SiI3CH3 adsorbed on tetragonal MoSi2(110) with mixed Mo/Si termination
functional: RPBE//rev-vdW-DF2
remark: the same calculation in rev-vdW-DF2 missed its lab check on binding energies
G_ads (harmonic), 10 Pa, 200 °C: 0.21 eV
G_ads (harmonic), 10 Pa, 300 °C: 0.49 eV
G_ads (harmonic), 10 Pa, 400 °C: 0.76 eV

wurtzite AlN with Gd on 16.7% of the cation sites, (0001) film at +1% biaxial strain, one quasi-random Al40Gd8N48 cell, uniform polarization reversal through the layered hexagonal structure
functional: r²SCAN+rVV10
remark: not checked against measurements
switching barrier Eb: 368.8 meV per formula unit
relative energy of the reversed state (initial state = 0, dopants not redistributed): 6.2 meV per formula unit

wurtzite GaN (space group P6_3mc, no. 186), substitutional antimony on the nitrogen site, in its lowest form at each charge
functional: DD-r²SCAN
remark: the spin is unsure; not checked against measurements
(+/2+) CTL above the VBM: 0.79 eV
pressure coefficient of the energy separation from the VBM up to the (+2/+1) level: 1 meV/GPa
pressure coefficient of the depth of the (+2/+1) charge transition level below the conduction band edge: 37 meV/GPa

β-Si3N4 (space group P63/m), interstitial C, charge +4, Cs symmetry, local vibrational mode: the 2nd highest of 2
functional: DFT (r2SCAN)
proportion of the vibrational mode's kinetic energy localised on the carbon of the defect: 0.69
fraction of the mode's kinetic energy on an N atom 1.38 Å from the defect's C (larger fraction of 2 such atoms): 0.12
proportion of the vibrational mode's kinetic energy carried by an N neighbour 1.38 Å away from the C of the defect (lesser share of 2 such neighbours): 0.12
modal KE fraction (N neighbour, 1.33 Å from defect C): 0.02
angle between the c axis and the displacement of the defect C atom: 0 degrees

amorphous In-Ga-Zn oxide (In:Ga:Zn = 2:2:1), O atom (bonded to 2 In and 1 Ga; 3.93 Å from the defect) at interstitial H (charge -1; as a hydroxyl; nearest metals Ga at 2.3 Å, In at 2.5 Å, In at 2.7 Å, In at 2.9 Å and Zn at 3.2 Å)
functional: LAK on r²SCAN geometries
remark: such values missed their lab check; a learned potential made the glass; metals trap two of the electrons, and in HSE06 such forms are almost never as stable as charge +1
electric quadrupole coupling constant C_Q of the O-17 nucleus: 4.29 MHz

aqueous cleavage of the Si-O bond of SiF3-OB(OH)3⁻ (a cluster model of borosilicate glass) by water (helped by H3PO4), 3 further explicit waters, etchant at 1 mol/L, associative path
functional: ωB97M-V/SMD//B3LYP-D4
remark: this method missed its lab check; the change with temperature is unreliable
largest free energy barrier at 80 °C measured from the reactants or any preceding minimum: 38.2 kJ mol⁻¹
log10(k_Eyring/s⁻¹) per bond at 80 °C with 1 mol/L etchant: 7.2
largest free energy barrier at 160 °C measured from the reactants or any preceding minimum: 58.1 kJ mol⁻¹
log10(k_Eyring/s⁻¹) per bond at 160 °C with 1 mol/L etchant: 5.9

4H-SiC (space group P6_3mc, no. 186), substitutional vanadium on the silicon site, 4H polytype, quasi-cubic (k) Si site, charge +1
functional: DFT (r2SCAN)
V displacement from the ideal lattice site: 0.04 Å

Pd2Zn (space group Pnma, no. 62), r2SCAN structure, axes b < a < c
functional: DFT (r2SCAN)
vF (Fermi-surface average): 7.49 ×10⁵ m/s

gas-phase reaction [GaEtCl2]2 → 2 GaEtCl2
functional: a collision-limit estimate on PBE0-D3(BJ)
remark: not checked against measurements
log10 of an upper bound on the high-pressure rate constant in s⁻¹ at 200 °C: 8.0
log10 of an upper bound on the high-pressure rate constant in s⁻¹ at 300 °C: 10.1
log10 of an upper bound on the high-pressure rate constant in s⁻¹ at 400 °C: 11.5

regular Hf-O bond near the interface of HfO2/nitrided SiO2 on Si(001), 1.1 Å into the amorphous SiO2 from interface 2, the first interface of SiO2 with HfO2, total charge 0, reaction: Hf-O + H2O → Hf-OH + H-O
functional: HISS
remark: one path at one site in one model; the end is hardly a minimum; no saddle lies above both ends; not checked against measurements
reverse activation energy: 0.00 eV

Ta4N5 (space group I4/m, no. 87), substitutional copper on the tantalum site
functional: optB86b-vdW on r²SCAN geometries
remark: not checked against measurements
solution energy of Cu relative to bulk Cu and bulk Ta: 3.68 eV

wurtzite-type Al0.75Sc0.25N with lanthanum substituted on 16.7% of the cation sites, (0001) film at +3% biaxial strain, one quasi-random Al28Sc12La8N48 cell
functional: DFT (r2SCAN)
remark: not checked against measurements
a lattice parameter: 3.471 Å
c lattice parameter: 5.035 Å

electron-attachment-induced GeH3 loss from gas-phase Ti(GeH3)Cl3 giving TiCl3⁻
functional: B2GP-PLYP-D3(BJ)//ωB97X-D3(BJ)
remark: not checked against measurements
thermodynamic threshold (T = 0 K): -0.12 eV

gas-phase dissociation AlCl(OMe)⁻ → AlCl + OCH3⁻
functional: ωB97M-V//ωB97X-D3(BJ)
remark: not checked against measurements
E_diss at 0 K: 3.17 eV

Ge-doped InGaZnO4 (R3m, 25% of Zn sites substituted, 3.1×10²¹ cm⁻³), crystal with Ga and Zn in separate layers, periodic array of neutral dopants, at the undoped r2SCAN lattice, no spin-orbit coupling
functional: DFT (r2SCAN)
remark: not checked against measurements; the valence band edge is ill-defined
energy of the lowest VBM-derived level in the doped crystal relative to the undoped VBM: -1.021 eV
spectral weight of the lowest sublevel of the split valence band edge: 12 %
shift caused by doping in the second lowest of the levels split from the top of the valence band: -0.972 eV
spectral weight carried by the second-lowest component of the split valence band maximum: 20 %
shift on doping of the third-lowest level into which the valence band edge splits: -0.457 eV
spectral weight of the third-lowest level into which the valence band edge splits: 40 %

a-Al2O3 with a surface OH coverage of 7.2 per nm², reaction O-H* + APTES → O-Si(OEt)2(C3H8N)* + EtOH (APTES = (3-aminopropyl)triethoxysilane), 1.11 nm² cell
functional: optB88-vdW//r²SCAN+rVV10
remark: not checked against measurements; one patch of a glass that a learned potential made; the slab has a lower form
ΔE, separated reactants → adsorbed products: -2.97 eV
overall energy change of reaction from isolated reactants to isolated products: -1.83 eV
reaction energy from the separated reactants to the separated products, with the surface annealed: -2.10 eV
desorption energy of the gaseous by-product: 1.14 eV

N + As system (two neutral atoms in free space), lowest electronic state found, spin-unrestricted
functional: scalar-relativistic r²SCAN
⟨S^2⟩ at 1.5 Å separation: 0.00

the gas-phase dissociation MoCl(OMe)⁺ → Mo(OMe)⁺ + Cl
functional: ωB97M-V//ωB97X-D3(BJ)
remark: not checked against measurements
E_diss at 0 K: 4.00 eV

hexagonal La2O3, substitutional vanadium on the lanthanum site
functional: DD-RSH-CAM
minimum V–O interatomic distance in charge state -4: 2.09 Å
displacement of V from the lattice site in charge state -4: 0.63 Å

amorphous In-Ga-Zn-O (In:Ga:Zn = 1:3:6), O atom (bonded to 3 Zn; 2.57 Å from the defect) at interstitial H (charge -1; as a hydroxyl; nearest metals Zn at 2.4 Å, Zn at 2.4 Å, In at 2.6 Å, Zn at 2.7 Å and Zn at 2.7 Å)
functional: HSE06 on r²SCAN geometries
remark: such values missed their lab check; a learned potential made the glass; metals trap two of the electrons, and in HSE06 such forms are almost never as stable as charge +1
electric quadrupole coupling constant C_Q of the O-17 nucleus: 3.94 MHz

t-Hf0.5Zr0.5O2 (101) slab in vacuum (P42/nmc, 5 cation layers), indexed on a 3.6 × 3.6 × 5.2 Å cell, Hf and Zr in alternate planes, with 1 × (O replaced by 2 F) on each face per 45 Å² cell
functional: r²SCAN+rVV10
remark: not checked against measurements
average bond length in cation layer 1 from the surface with the higher vacuum level: 2.110 Å
average bond length in cation layer 2 from the surface with the higher vacuum level: 2.148 Å
average bond length in cation layer 3 from the surface with the higher vacuum level: 2.151 Å
average bond length in cation layer 4 from the surface with the higher vacuum level: 2.148 Å
average bond length in cation layer 5 from the surface with the higher vacuum level: 2.115 Å

TaN (space group P-6m2, no. 187), freestanding NW (wire axis ∥ [0001], D = 0.87 nm), 16 atoms per repeat, as Ta8N8, 300 K, current along the wire
functional: PBEsol on rescaled r²SCAN geometries
remark: not checked against measurements
ballistic Landauer conductance: 6.45 G₀
Sharvin conductance per unit area: 0.844 ×10¹⁵ S/m²
ballistic conductance per unit area relative to bulk: 26.4
fraction of bulk conductivity at the same constant scattering time: 32.8
majority-spin ballistic conductance fraction G_maj/(G_maj + G_min): 57 %

perovskite-phase SrHfO3 with Ta occupying 1 of the Hf sites and N occupying 1 of the O sites in 8 formula units, lowest arrangement found, stress-free, space group P1, pseudocubic axes a ≤ b ≤ c
functional: DFT-LDA
remark: the same calculation in r2SCAN+rVV10 missed its lab check; the cell is polar, so this may be a frozen ferroelectric's response
soft-mode frequency along the a axis: 132 cm-1
soft-mode wavenumber along b: 192 cm-1
frequency of the soft mode polarized along c: 192 cm-1
Δε_soft/ε_ion along a: 0.15
b-axis soft-mode contribution normalized to the b-axis ionic dielectric constant: 0.11
Δε_soft/ε_ion along c: 0.19

the gas-phase protolysis MoH2Cp2 + HCl → MoHCp2Cl + H2
functional: ωB97M-V//ωB97X-D3(BJ)
remark: this method missed its lab check on transition metals' reaction enthalpies
heat of reaction ΔH at 298 K: -48.2 kJ mol⁻¹
Gibbs free energy of the products relative to the reactants at 100 °C and 1 bar: -39.8 kJ mol⁻¹
Gibbs free energy of the products relative to the reactants at 200 °C and 1 bar: -37.7 kJ mol⁻¹
Gibbs free energy of the products relative to the reactants at 300 °C and 1 bar: -35.6 kJ mol⁻¹
Gibbs free energy of the products relative to the reactants at 400 °C and 1 bar: -33.7 kJ mol⁻¹